Within r2SCAN, the V<sub>Ni</sub> (q = 0) defect in In<sub>9</sub>Ni<sub>4</sub>Nd<sub>11</sub> in Cmmm (Ni-rich) is found to have a ΔE<sub>f</sub> of 0.61 eV. Within r2SCAN, the V<sub>O</sub> (q = 0) defect in GaInO<sub>2</sub> in R-3m (O-rich) is found to have a ΔE<sub>f</sub> of 4.52 eV. The V<sub>S</sub> (q = 0) defect in 4H-SnS<sub>2</sub> (S-rich) was studied in r2SCAN, where its ΔE<sub>f</sub> equals 2.04 eV. Within r2SCAN, the V<sub>Ni</sub> (q = 0) defect in IrNiZr in P6<sub>3</sub>/mmc (Ni-rich) is found to have a ΔE<sub>f</sub> of -0.08 eV.